Calculated properties

r²SCAN+rVV10 run on K3SbSeS3 in R3c, #161 finished: rms displacement of K along c at 298 K = 0.215 Å, u_rms,⊥c(K, 298 K) = 0.180 Å, rms displacement of Sb along c at 298 K = 0.135 Å, u_rms,⊥c(Sb, 298 K) = 0.129 Å, rms displacement of Se along c at 298 K = 0.137 Å, u_rms,⊥c(Se, 298 K) = 0.171 Å